Calculated properties

Crystal  Space group  Method  Calculated band-gap energy [eV]
Cl6 Cs2 Mn1  Fm-3m, #225  r²SCAN+U+rVV10  1.25